DFT results

complex ion [Hf(H2O)8]⁴⁺ dissolved in water, square antiprismatic, singlet
functional: ωB97M-V/SMD//B3LYP-D4 with no outer waters
lowest Wiberg bond order from Hf to water: 0.41
highest Wiberg bond order from Hf to water: 0.44